Relaxed structures from a DFT study of Ga on Ta's site at the 1/2⟨111⟩ edge dislocation in Ta (Im-3m)

They can include metastable forms and reference structures, such as a clean host or a free molecule. Learned potentials proposed many of the starting structures, and made any amorphous part.

The defect in the dipole's cell (GaTa413), relaxed in PBEsol with the first 233 atoms held:
414
Lattice="32.7401 0 0 0.522 27.8847 -2.6796 0 0 8.0389" pbc="T T T"
Ta 11.855 17.828 -1.352
Ta 6.124 22.392 -1.351
Ta 9.01 22.459 -1.354
Ta 11.891 22.471 -1.352
Ta 3.021 26.77 -1.357
Ta 6.016 26.922 -1.368
Ta 8.977 27.024 -1.365
Ta 6.289 17.736 -1.341
Ta 9.064 17.816 -1.35
Ta 11.919 27.045 -1.347
Ta 14.866 26.98 -1.337
Ta 6.184 5.792 -0.051
Ta 9.29 5.956 -0.074
Ta 5.526 10.532 -0.064
Ta 8.22 10.731 -0.057
Ta 0.45 1.016 0.001
Ta 18.372 1.148 -0.014
Ta 3.452 1.175 -0.011
Ta 6.456 1.334 -0.024
Ta 15.372 1.312 -0.002
Ta 9.433 1.44 -0.022
Ta 12.394 1.43 0
Ta 24.4 5.441 -0.013
Ta 27.278 5.415 -0.011
Ta 30.16 5.448 -0.01
Ta 0.31 5.53 -0.017
Ta 21.514 5.519 -0.007
Ta 3.221 5.647 -0.031
Ta 18.609 5.633 0.006
Ta 15.654 5.775 0.022
Ta 32.836 10.195 -0.029
Ta 2.827 10.346 -0.049
Ta 16.301 10.52 0.037
Ta 13.612 10.721 0.035
Ta 10.917 10.816 -0.008
Ta 5.425 15.317 -0.012
Ta 8.166 15.443 -0.017
Ta 13.68 15.44 -0.005
Ta 10.923 15.487 -0.01
Ta 5.278 20.05 0.007
Ta 8.097 20.133 -0.005
Ta 13.757 20.134 -0.019
Ta 10.927 20.164 -0.012
Ta 5.075 24.625 -0.025
Ta 8.014 24.724 -0.022
Ta 13.852 24.733 -0.004
Ta 10.933 24.766 -0.014
Ta 12.561 5.95 0.053
Ta 7.46 8.271 1.176
Ta 10.058 8.4 1.231
Ta 26.304 3.124 1.326
Ta 29.222 3.143 1.336
Ta 23.382 3.18 1.318
Ta 32.152 3.226 1.341
Ta 20.44 3.291 1.316
Ta 2.375 3.358 1.334
Ta 17.459 3.445 1.331
Ta 5.379 3.523 1.317
Ta 14.437 3.62 1.349
Ta 8.407 3.675 1.308
Ta 11.422 3.705 1.332
Ta 26.337 7.727 1.329
Ta 29.168 7.74 1.324
Ta 23.509 7.775 1.338
Ta 31.992 7.807 1.313
Ta 2.052 7.918 1.29
Ta 4.8 8.064 1.252
Ta 4.556 12.866 1.307
Ta 7.261 13.045 1.297
Ta 10 13.134 1.318
Ta 7.211 17.77 1.335
Ta 9.994 17.827 1.328
Ta 12.784 17.816 1.326
Ta 4.193 22.325 1.336
Ta 7.087 22.419 1.327
Ta 9.971 22.469 1.326
Ta 12.85 22.462 1.329
Ta 4.022 26.824 1.318
Ta 15.854 26.941 1.343
Ta 7.006 26.964 1.311
Ta 9.959 27.041 1.319
Ta 12.899 27.032 1.338
Ta 20.7 7.869 1.353
Ta 17.931 8 1.388
Ta 15.235 8.176 1.435
Ta 15.479 12.982 1.357
Ta 12.756 13.113 1.352
Ta 4.455 17.65 1.35
Ta 12.629 8.385 1.503
Ta 4.202 5.692 2.644
Ta 7.202 5.856 2.614
Ta 10.363 5.958 2.646
Ta 1.011 10.242 2.645
Ta 3.728 10.404 2.624
Ta 6.424 10.602 2.617
Ta 9.121 10.777 2.63
Ta 1.449 1.067 2.677
Ta 4.454 1.229 2.664
Ta 16.371 1.258 2.674
Ta 7.45 1.376 2.654
Ta 13.385 1.398 2.68
Ta 10.42 1.453 2.664
Ta 25.359 5.426 2.667
Ta 28.238 5.42 2.67
Ta 22.477 5.488 2.669
Ta 31.122 5.47 2.668
Ta 1.277 5.566 2.659
Ta 19.581 5.592 2.681
Ta 16.645 5.724 2.694
Ta 13.601 5.907 2.734
Ta 17.199 10.456 2.713
Ta 14.51 10.66 2.716
Ta 11.815 10.803 2.696
Ta 3.613 15.205 2.676
Ta 6.336 15.366 2.664
Ta 14.595 15.405 2.675
Ta 9.084 15.467 2.664
Ta 11.843 15.481 2.672
Ta 6.216 20.083 2.682
Ta 9.04 20.15 2.671
Ta 11.871 20.161 2.666
Ta 3.096 24.533 2.661
Ta 6.058 24.664 2.655
Ta 8.988 24.746 2.66
Ta 14.828 24.707 2.678
Ta 11.906 24.763 2.67
Ta 8.321 8.349 3.827
Ta 5.696 8.124 3.917
Ta 27.276 3.122 4.009
Ta 21.424 3.248 3.995
Ta 24.357 3.154 4
Ta 30.196 3.165 4.017
Ta 0.395 3.265 4.02
Ta 3.371 3.411 4.008
Ta 18.457 3.39 4.005
Ta 6.389 3.582 3.99
Ta 15.448 3.561 4.022
Ta 9.412 3.696 3.997
Ta 12.428 3.689 4.02
Ta 27.281 7.724 4.008
Ta 0.189 7.84 3.988
Ta 21.633 7.833 4.026
Ta 24.45 7.754 4.015
Ta 30.111 7.757 4.001
Ta 2.975 7.963 3.957
Ta 10.906 8.393 4.021
Ta 2.755 12.745 3.994
Ta 5.456 12.93 3.983
Ta 8.17 13.087 3.979
Ta 10.92 13.139 4.009
Ta 13.668 13.081 4.038
Ta 5.37 17.695 4.024
Ta 8.136 17.797 4.011
Ta 10.925 17.831 4.008
Ta 13.711 17.797 4.004
Ta 5.159 22.36 4.012
Ta 8.049 22.442 4.005
Ta 13.809 22.446 4.009
Ta 10.931 22.473 4.006
Ta 2.019 26.716 4.007
Ta 5.021 26.875 3.994
Ta 16.845 26.896 4.022
Ta 7.993 26.998 3.992
Ta 10.939 27.048 4.005
Ta 13.882 27.01 4.021
Ta 18.849 7.953 4.055
Ta 16.126 8.109 4.093
Ta 13.497 8.335 4.184
Ta 17.372 1.202 5.349
Ta 5.456 1.284 5.339
Ta 8.444 1.413 5.335
Ta 26.318 5.417 5.347
Ta 29.198 5.43 5.35
Ta 23.439 5.462 5.347
Ta 32.085 5.498 5.346
Ta 2.246 5.605 5.333
Ta 5.189 5.74 5.317
Ta 8.249 5.922 5.276
Ta 1.921 10.292 5.318
Ta 4.627 10.466 5.299
Ta 7.32 10.672 5.3
Ta 10.018 10.806 5.327
Ta 7.25 15.409 5.342
Ta 10.004 15.482 5.346
Ta 12.814 20.15 5.343
Ta 9.983 20.16 5.349
Ta 4.088 24.581 5.337
Ta 7.038 24.697 5.336
Ta 9.961 24.76 5.342
Ta 32.195 0.968 5.363
Ta 2.45 1.121 5.352
Ta 11.407 1.449 5.353
Ta 14.378 1.357 5.36
Ta 20.549 5.554 5.356
Ta 17.63 5.677 5.368
Ta 14.644 5.837 5.394
Ta 11.507 5.959 5.377
Ta 18.097 10.394 5.388
Ta 15.404 10.589 5.397
Ta 12.712 10.77 5.39
Ta 4.518 15.263 5.351
Ta 12.762 15.465 5.354
Ta 4.345 20.013 5.374
Ta 7.156 20.11 5.358
Ta 12.879 24.753 5.352
Ta 9.189 8.391 6.52
Ta 3.892 8.011 6.624
Ta 6.586 8.191 6.572
Ta 25.331 3.135 6.682
Ta 28.249 3.129 6.692
Ta 22.405 3.211 6.675
Ta 31.172 3.193 6.699
Ta 1.382 3.31 6.697
Ta 19.451 3.338 6.679
Ta 4.373 3.466 6.682
Ta 16.456 3.501 6.696
Ta 7.401 3.637 6.664
Ta 10.419 3.708 6.684
Ta 13.432 3.663 6.708
Ta 25.393 7.737 6.691
Ta 28.225 7.728 6.686
Ta 22.569 7.802 6.701
Ta 31.052 7.78 6.677
Ta 1.123 7.877 6.66
Ta 19.771 7.909 6.722
Ta 3.656 12.804 6.67
Ta 6.357 12.991 6.659
Ta 14.575 13.037 6.719
Ta 9.083 13.117 6.666
Ta 11.839 13.132 6.7
Ta 17.023 8.051 6.76
Ta 14.357 8.252 6.83
Ta 11.758 8.401 6.805
Ta 25.487 17.117 -1.386
Ta 22.81 17.301 -1.394
Ta 20.109 17.489 -1.386
Ta 17.39 17.648 -1.371
Ta 14.635 17.769 -1.359
Ta 26.735 21.908 -1.375
Ta 23.594 22.026 -1.382
Ta 20.582 22.205 -1.365
Ta 17.658 22.335 -1.355
Ta 14.77 22.426 -1.351
Ta 26.798 26.423 -1.351
Ta 23.838 26.512 -1.367
Ta 20.849 26.679 -1.357
Ta 28.164 17.111 -1.322
Ta 30.868 17.239 -1.305
Ta 0.827 17.429 -1.308
Ta 3.541 17.598 -1.324
Ta 30.009 21.983 -1.301
Ta 33.038 22.152 -1.33
Ta 3.228 22.284 -1.34
Ta 29.766 26.48 -1.338
Ta 32.758 26.612 -1.347
Ta 17.846 26.845 -1.34
Ta 24.671 19.532 -0.19
Ta 22.07 19.772 -0.089
Ta 19.35 19.932 -0.053
Ta 27.266 0.836 -0.006
Ta 24.328 0.87 -0.025
Ta 30.214 0.892 0.002
Ta 21.371 0.985 -0.029
Ta 24.497 10.091 -0.006
Ta 27.284 10.059 -0.011
Ta 30.071 10.096 -0.015
Ta 21.731 10.192 0.005
Ta 19 10.336 0.022
Ta 27.294 14.738 -0.017
Ta 24.543 14.817 -0.028
Ta 30.03 14.817 0.019
Ta 21.823 14.959 -0.036
Ta 32.742 14.97 0.011
Ta 2.707 15.149 0
Ta 19.129 15.146 -0.02
Ta 16.418 15.311 -0.01
Ta 2.488 19.924 0.031
Ta 16.571 20.053 -0.03
Ta 25.785 24.163 -0.01
Ta 28.817 24.193 -0.005
Ta 22.772 24.31 -0.023
Ta 31.845 24.322 -0.002
Ta 2.107 24.484 -0.016
Ta 19.765 24.492 -0.004
Ta 16.789 24.64 0.003
Ta 27.24 19.505 0.066
Ta 32.497 19.773 0.06
Ta 29.838 19.568 0.152
Ta 26.363 12.408 1.329
Ta 29.123 12.431 1.335
Ta 23.611 12.484 1.325
Ta 31.869 12.531 1.332
Ta 20.885 12.627 1.335
Ta 1.851 12.69 1.319
Ta 18.18 12.797 1.346
Ta 26.379 17.081 1.305
Ta 23.687 17.234 1.295
Ta 21.011 17.431 1.295
Ta 18.297 17.595 1.302
Ta 15.554 17.734 1.317
Ta 24.65 21.909 1.276
Ta 28.018 21.947 1.329
Ta 1.279 22.198 1.346
Ta 21.565 22.153 1.306
Ta 18.625 22.297 1.319
Ta 15.73 22.401 1.326
Ta 27.784 26.423 1.341
Ta 24.832 26.465 1.318
Ta 30.762 26.521 1.341
Ta 21.852 26.614 1.32
Ta 1.023 26.666 1.33
Ta 18.846 26.789 1.336
Ta 29.059 17.151 1.371
Ta 31.767 17.304 1.374
Ta 1.728 17.491 1.368
Ta 31.062 22.052 1.362
Ga 25.494 19.405 2.517
Ta 22.932 19.716 2.546
Ta 22.733 14.915 2.645
Ta 20.242 19.885 2.622
Ta 17.5 20.016 2.645
Ta 23.801 24.219 2.636
Ta 25.31 0.847 2.66
Ta 28.246 0.844 2.679
Ta 22.361 0.938 2.651
Ta 31.202 0.928 2.684
Ta 19.375 1.092 2.661
Ta 25.424 10.072 2.671
Ta 28.213 10.064 2.669
Ta 30.996 10.125 2.661
Ta 22.65 10.152 2.681
Ta 19.906 10.286 2.695
Ta 25.455 14.77 2.652
Ta 28.202 14.769 2.677
Ta 30.935 14.861 2.697
Ta 0.902 15.033 2.685
Ta 20.03 15.087 2.655
Ta 17.324 15.259 2.667
Ta 0.645 19.828 2.729
Ta 3.409 19.97 2.702
Ta 14.697 20.112 2.658
Ta 26.805 24.14 2.684
Ta 29.82 24.221 2.685
Ta 20.763 24.431 2.67
Ta 32.845 24.377 2.674
Ta 17.773 24.595 2.682
Ta 28.068 19.524 2.793
Ta 30.71 19.648 2.785
Ta 25.707 21.876 3.94
Ta 24.529 12.448 4.002
Ta 27.286 12.405 4.009
Ta 30.042 12.455 4.013
Ta 21.792 12.576 4.008
Ta 32.781 12.58 4.007
Ta 19.081 12.738 4.022
Ta 16.38 12.921 4.033
Ta 27.296 17.078 4.006
Ta 24.584 17.159 3.976
Ta 29.975 17.188 4.045
Ta 21.902 17.375 3.967
Ta 2.635 17.546 4.041
Ta 19.202 17.542 3.981
Ta 16.473 17.694 3.993
Ta 22.562 22.093 3.972
Ta 32.044 22.105 4.041
Ta 2.256 22.241 4.024
Ta 19.593 22.254 4
Ta 16.693 22.37 4.006
Ta 25.816 26.438 3.999
Ta 28.77 26.445 4.024
Ta 22.853 26.553 3.994
Ta 31.752 26.559 4.017
Ta 19.847 26.733 4.009
Ta 32.67 17.364 4.052
Ta 28.951 21.934 4.058
Ta 26.44 19.464 5.242
Ta 23.849 19.646 5.154
Ta 26.287 0.834 5.346
Ta 23.346 0.897 5.333
Ta 20.375 1.033 5.335
Ta 26.353 10.06 5.348
Ta 29.143 10.076 5.347
Ta 31.917 10.158 5.336
Ta 23.629 14.836 5.334
Ta 26.367 14.764 5.343
Ta 20.926 15.027 5.331
Ta 18.227 15.202 5.343
Ta 21.179 19.832 5.278
Ta 18.429 19.978 5.321
Ta 15.635 20.085 5.335
Ta 24.797 24.196 5.332
Ta 1.109 24.428 5.349
Ta 21.774 24.37 5.345
Ta 29.229 0.865 5.36
Ta 23.571 10.119 5.357
Ta 20.816 10.235 5.369
Ta 29.122 14.784 5.374
Ta 31.84 14.912 5.374
Ta 1.805 15.089 5.362
Ta 15.507 15.361 5.352
Ta 31.609 19.708 5.443
Ta 1.57 19.877 5.399
Ta 27.792 24.165 5.354
Ta 30.823 24.261 5.364
Ta 18.767 24.545 5.357
Ta 15.807 24.677 5.361
Ta 29.003 19.513 5.498
Ta 25.445 12.427 6.684
Ta 28.205 12.408 6.691
Ta 22.701 12.523 6.685
Ta 30.955 12.491 6.693
Ta 0.946 12.632 6.683
Ta 19.982 12.684 6.698
Ta 17.279 12.857 6.708

The defect in the dipole's cell (GaTa413), relaxed in PBEsol with the first 236 atoms held:
414
Lattice="32.7401 0 0 0.522 27.8847 -2.6796 0 0 8.0389" pbc="T T T"
Ta 17.391 17.65 -1.373
Ta 11.855 17.828 -1.352
Ta 14.636 17.769 -1.359
Ta 14.77 22.425 -1.352
Ta 9.01 22.459 -1.354
Ta 11.891 22.471 -1.352
Ta 6.016 26.922 -1.368
Ta 8.977 27.024 -1.365
Ta 6.289 17.736 -1.341
Ta 9.064 17.816 -1.35
Ta 17.841 26.846 -1.341
Ta 11.919 27.045 -1.347
Ta 14.866 26.98 -1.337
Ta 6.184 5.792 -0.051
Ta 9.29 5.956 -0.074
Ta 5.526 10.532 -0.064
Ta 8.22 10.731 -0.057
Ta 18.372 1.148 -0.014
Ta 6.456 1.334 -0.024
Ta 15.372 1.312 -0.002
Ta 9.433 1.44 -0.022
Ta 12.394 1.43 0
Ta 24.4 5.441 -0.013
Ta 27.278 5.415 -0.011
Ta 30.16 5.448 -0.01
Ta 0.31 5.53 -0.017
Ta 21.514 5.519 -0.007
Ta 3.221 5.647 -0.031
Ta 18.609 5.633 0.006
Ta 15.654 5.775 0.022
Ta 24.496 10.09 -0.008
Ta 27.282 10.057 -0.012
Ta 30.071 10.093 -0.016
Ta 21.73 10.191 0.004
Ta 32.836 10.195 -0.029
Ta 2.827 10.346 -0.049
Ta 18.999 10.337 0.022
Ta 16.301 10.52 0.037
Ta 13.612 10.721 0.035
Ta 10.917 10.816 -0.008
Ta 19.126 15.146 -0.025
Ta 5.425 15.317 -0.012
Ta 16.416 15.313 -0.011
Ta 8.166 15.443 -0.017
Ta 13.68 15.44 -0.005
Ta 10.923 15.487 -0.01
Ta 8.097 20.133 -0.005
Ta 13.757 20.134 -0.019
Ta 16.574 20.053 -0.031
Ta 10.927 20.164 -0.012
Ta 16.786 24.638 0.001
Ta 8.014 24.724 -0.022
Ta 13.852 24.733 -0.004
Ta 10.933 24.766 -0.014
Ta 12.561 5.95 0.053
Ta 7.46 8.271 1.176
Ta 10.058 8.4 1.231
Ta 20.44 3.291 1.316
Ta 2.375 3.358 1.334
Ta 17.459 3.445 1.331
Ta 5.379 3.523 1.317
Ta 14.437 3.62 1.349
Ta 8.407 3.675 1.308
Ta 11.422 3.705 1.332
Ta 26.337 7.727 1.329
Ta 29.168 7.74 1.324
Ta 23.509 7.775 1.338
Ta 31.992 7.807 1.313
Ta 2.052 7.918 1.29
Ta 4.8 8.064 1.252
Ta 20.884 12.626 1.33
Ta 18.179 12.797 1.345
Ta 4.556 12.866 1.307
Ta 7.261 13.045 1.297
Ta 10 13.134 1.318
Ta 15.557 17.735 1.316
Ta 7.211 17.77 1.335
Ta 9.994 17.827 1.328
Ta 12.784 17.816 1.326
Ta 7.087 22.419 1.327
Ta 15.732 22.398 1.326
Ta 9.971 22.469 1.326
Ta 12.85 22.462 1.329
Ta 15.854 26.941 1.343
Ta 7.006 26.964 1.311
Ta 9.959 27.041 1.319
Ta 12.899 27.032 1.338
Ta 20.7 7.869 1.353
Ta 17.931 8 1.388
Ta 15.235 8.176 1.435
Ta 15.479 12.982 1.357
Ta 12.756 13.113 1.352
Ta 12.629 8.385 1.503
Ta 4.202 5.692 2.644
Ta 7.202 5.856 2.614
Ta 10.363 5.958 2.646
Ta 1.011 10.242 2.645
Ta 3.728 10.404 2.624
Ta 6.424 10.602 2.617
Ta 9.121 10.777 2.63
Ta 4.454 1.229 2.664
Ta 16.371 1.258 2.674
Ta 7.45 1.376 2.654
Ta 13.385 1.398 2.68
Ta 10.42 1.453 2.664
Ta 25.359 5.426 2.667
Ta 28.238 5.42 2.67
Ta 22.477 5.488 2.669
Ta 31.122 5.47 2.668
Ta 1.277 5.566 2.659
Ta 19.581 5.592 2.681
Ta 16.645 5.724 2.694
Ta 13.601 5.907 2.734
Ta 25.423 10.071 2.669
Ta 28.213 10.061 2.667
Ta 30.996 10.12 2.661
Ta 22.649 10.151 2.679
Ta 19.905 10.285 2.695
Ta 17.199 10.456 2.713
Ta 14.51 10.66 2.716
Ta 11.815 10.803 2.696
Ta 17.322 15.259 2.665
Ta 6.336 15.366 2.664
Ta 14.595 15.405 2.675
Ta 9.084 15.467 2.664
Ta 11.843 15.481 2.672
Ta 9.04 20.15 2.671
Ta 14.699 20.112 2.657
Ta 11.871 20.161 2.666
Ta 8.988 24.746 2.66
Ta 14.828 24.707 2.678
Ta 11.906 24.763 2.67
Ta 8.321 8.349 3.827
Ta 5.696 8.124 3.917
Ta 3.371 3.411 4.008
Ta 18.457 3.39 4.005
Ta 6.389 3.582 3.99
Ta 15.448 3.561 4.022
Ta 9.412 3.696 3.997
Ta 12.428 3.689 4.02
Ta 27.281 7.724 4.008
Ta 0.189 7.84 3.988
Ta 21.633 7.833 4.026
Ta 24.45 7.754 4.015
Ta 30.111 7.757 4.001
Ta 2.975 7.963 3.957
Ta 10.906 8.393 4.021
Ta 21.789 12.573 4.006
Ta 2.755 12.745 3.994
Ta 19.079 12.739 4.021
Ta 5.456 12.93 3.983
Ta 16.379 12.921 4.033
Ta 8.17 13.087 3.979
Ta 10.92 13.139 4.009
Ta 13.668 13.081 4.038
Ta 16.476 17.695 3.991
Ta 8.136 17.797 4.011
Ta 10.925 17.831 4.008
Ta 13.711 17.797 4.004
Ta 8.049 22.442 4.005
Ta 13.809 22.446 4.009
Ta 16.695 22.367 4.003
Ta 10.931 22.473 4.006
Ta 16.845 26.896 4.022
Ta 7.993 26.998 3.992
Ta 10.939 27.048 4.005
Ta 13.882 27.01 4.021
Ta 18.849 7.953 4.055
Ta 16.126 8.109 4.093
Ta 13.497 8.335 4.184
Ta 17.372 1.202 5.349
Ta 5.456 1.284 5.339
Ta 8.444 1.413 5.335
Ta 26.318 5.417 5.347
Ta 29.198 5.43 5.35
Ta 23.439 5.462 5.347
Ta 32.085 5.498 5.346
Ta 2.246 5.605 5.333
Ta 5.189 5.74 5.317
Ta 8.249 5.922 5.276
Ta 26.352 10.06 5.348
Ta 29.143 10.073 5.346
Ta 31.918 10.155 5.336
Ta 1.921 10.292 5.318
Ta 4.627 10.466 5.299
Ta 7.32 10.672 5.3
Ta 10.018 10.806 5.327
Ta 18.225 15.203 5.339
Ta 7.25 15.409 5.342
Ta 10.004 15.482 5.346
Ta 12.814 20.15 5.343
Ta 15.638 20.085 5.333
Ta 9.983 20.16 5.349
Ta 7.038 24.697 5.336
Ta 9.961 24.76 5.342
Ta 11.407 1.449 5.353
Ta 14.378 1.357 5.36
Ta 20.549 5.554 5.356
Ta 17.63 5.677 5.368
Ta 14.644 5.837 5.394
Ta 11.507 5.959 5.377
Ta 23.571 10.117 5.355
Ta 20.815 10.236 5.369
Ta 18.097 10.394 5.388
Ta 15.404 10.589 5.397
Ta 12.712 10.77 5.39
Ta 15.508 15.362 5.352
Ta 12.762 15.465 5.354
Ta 7.156 20.11 5.358
Ta 15.805 24.675 5.359
Ta 12.879 24.753 5.352
Ta 9.189 8.391 6.52
Ta 3.892 8.011 6.624
Ta 6.586 8.191 6.572
Ta 19.451 3.338 6.679
Ta 4.373 3.466 6.682
Ta 16.456 3.501 6.696
Ta 7.401 3.637 6.664
Ta 10.419 3.708 6.684
Ta 13.432 3.663 6.708
Ta 25.393 7.737 6.691
Ta 28.225 7.728 6.686
Ta 22.569 7.802 6.701
Ta 31.052 7.78 6.677
Ta 1.123 7.877 6.66
Ta 19.771 7.909 6.722
Ta 19.98 12.682 6.695
Ta 3.656 12.804 6.67
Ta 17.279 12.858 6.708
Ta 6.357 12.991 6.659
Ta 14.575 13.037 6.719
Ta 9.083 13.117 6.666
Ta 11.839 13.132 6.7
Ta 17.023 8.051 6.76
Ta 14.357 8.252 6.83
Ta 11.758 8.401 6.805
Ta 25.499 17.121 -1.4
Ta 22.805 17.293 -1.403
Ta 20.11 17.489 -1.393
Ta 23.552 22.039 -1.395
Ta 26.658 21.952 -1.413
Ta 20.574 22.206 -1.371
Ta 17.657 22.331 -1.36
Ta 6.123 22.392 -1.35
Ta 26.806 26.432 -1.352
Ta 23.824 26.529 -1.363
Ta 29.776 26.489 -1.362
Ta 20.836 26.684 -1.351
Ta 3.019 26.769 -1.359
Ta 28.186 17.118 -1.329
Ta 30.884 17.214 -1.301
Ta 0.841 17.418 -1.3
Ta 3.547 17.597 -1.321
Ta 29.97 21.97 -1.284
Ta 33.025 22.145 -1.321
Ta 3.226 22.284 -1.339
Ta 32.754 26.6 -1.347
Ta 24.723 19.532 -0.194
Ta 22.087 19.774 -0.092
Ta 19.361 19.929 -0.057
Ta 27.271 0.838 -0.012
Ta 24.331 0.876 -0.022
Ta 30.215 0.891 -0.003
Ta 0.448 1.013 -0.003
Ta 21.367 0.989 -0.023
Ta 3.452 1.175 -0.012
Ta 24.544 14.806 -0.043
Ta 27.286 14.766 -0.015
Ta 30.03 14.811 0.018
Ta 21.83 14.964 -0.037
Ta 32.747 14.954 0.015
Ta 2.711 15.144 0.002
Ta 27.311 19.576 -0.031
Ta 2.497 19.924 0.038
Ta 5.28 20.049 0.007
Ta 25.783 24.193 -0.015
Ta 28.803 24.232 -0.036
Ta 22.762 24.315 -0.017
Ta 31.809 24.293 -0.007
Ta 2.095 24.476 -0.017
Ta 19.752 24.496 -0.007
Ta 5.073 24.625 -0.025
Ta 32.519 19.755 0.082
Ta 29.911 19.531 0.187
Ta 26.304 3.125 1.329
Ta 29.222 3.143 1.333
Ta 23.383 3.178 1.32
Ta 32.154 3.226 1.339
Ta 26.365 12.414 1.323
Ta 29.119 12.429 1.331
Ta 23.613 12.482 1.321
Ta 31.866 12.523 1.332
Ta 1.851 12.685 1.32
Ta 26.398 17.115 1.289
Ta 23.701 17.221 1.282
Ta 21.007 17.426 1.281
Ta 18.301 17.599 1.301
Ta 24.552 21.962 1.263
Ga 27.866 22.004 1.306
Ta 21.542 22.155 1.302
Ta 4.194 22.324 1.336
Ta 18.623 22.292 1.316
Ta 27.789 26.424 1.33
Ta 24.835 26.471 1.323
Ta 30.751 26.493 1.329
Ta 21.844 26.622 1.324
Ta 1.009 26.653 1.329
Ta 4.019 26.822 1.317
Ta 18.84 26.791 1.336
Ta 29.085 17.143 1.375
Ta 31.782 17.273 1.377
Ta 1.743 17.48 1.375
Ta 4.457 17.647 1.351
Ta 31.04 22.002 1.389
Ta 1.282 22.19 1.351
Ta 25.566 19.48 2.49
Ta 25.456 14.783 2.641
Ta 22.731 14.902 2.638
Ta 22.973 19.708 2.565
Ta 20.274 19.881 2.611
Ta 17.507 20.014 2.643
Ta 22.357 0.941 2.657
Ta 25.311 0.851 2.661
Ta 28.253 0.85 2.672
Ta 31.205 0.922 2.681
Ta 1.447 1.064 2.676
Ta 19.371 1.093 2.662
Ta 28.204 14.773 2.677
Ta 30.94 14.843 2.701
Ta 0.908 15.019 2.69
Ta 20.028 15.087 2.65
Ta 3.613 15.203 2.677
Ta 28.156 19.591 2.731
Ta 0.673 19.821 2.743
Ta 3.416 19.969 2.707
Ta 6.216 20.083 2.682
Ta 26.779 24.199 2.679
Ta 29.794 24.206 2.666
Ta 23.777 24.257 2.657
Ta 20.749 24.441 2.669
Ta 32.818 24.351 2.669
Ta 3.089 24.53 2.66
Ta 17.769 24.595 2.68
Ta 6.057 24.664 2.654
Ta 30.761 19.574 2.85
Ta 27.276 3.121 4.008
Ta 21.426 3.245 3.995
Ta 24.358 3.151 4.001
Ta 30.196 3.161 4.015
Ta 0.394 3.262 4.019
Ta 24.528 12.449 3.999
Ta 27.283 12.41 4.005
Ta 30.037 12.45 4.014
Ta 32.778 12.572 4.008
Ta 27.297 17.11 3.995
Ta 24.6 17.167 3.96
Ta 21.906 17.362 3.959
Ta 2.642 17.541 4.048
Ta 19.208 17.546 3.974
Ta 5.37 17.694 4.024
Ta 25.595 21.942 3.951
Ta 22.539 22.109 3.975
Ta 32.025 22.079 4.046
Ta 2.247 22.242 4.025
Ta 19.594 22.25 3.993
Ta 5.16 22.361 4.012
Ta 28.772 26.437 4.005
Ta 25.807 26.468 4.01
Ta 22.837 26.571 4
Ta 31.759 26.553 4.016
Ta 2.018 26.714 4.005
Ta 19.837 26.738 4.012
Ta 5.018 26.874 3.993
Ta 29.983 17.156 4.06
Ta 32.68 17.347 4.064
Ta 28.95 21.953 4.076
Ta 26.458 19.51 5.212
Ta 23.851 19.637 5.203
Ta 26.29 0.844 5.344
Ta 23.345 0.903 5.333
Ta 20.371 1.038 5.337
Ta 23.635 14.848 5.314
Ta 26.37 14.77 5.332
Ta 20.929 15.026 5.327
Ta 21.183 19.83 5.28
Ta 18.436 19.974 5.314
Ta 24.775 24.221 5.337
Ta 27.788 24.168 5.342
Ta 1.093 24.42 5.345
Ta 21.749 24.385 5.347
Ta 4.087 24.58 5.336
Ta 29.233 0.859 5.354
Ta 32.193 0.962 5.358
Ta 2.449 1.119 5.352
Ta 29.117 14.789 5.368
Ta 31.846 14.893 5.381
Ta 1.809 15.085 5.364
Ta 4.519 15.26 5.352
Ta 1.58 19.875 5.41
Ta 4.347 20.012 5.375
Ta 30.802 24.245 5.353
Ta 18.757 24.548 5.356
Ta 29.016 19.524 5.513
Ta 31.626 19.695 5.481
Ta 25.33 3.134 6.684
Ta 28.249 3.127 6.689
Ta 22.404 3.212 6.677
Ta 31.173 3.19 6.696
Ta 1.383 3.309 6.697
Ta 25.446 12.425 6.679
Ta 28.202 12.415 6.688
Ta 22.7 12.524 6.682
Ta 30.953 12.482 6.693
Ta 0.946 12.627 6.683
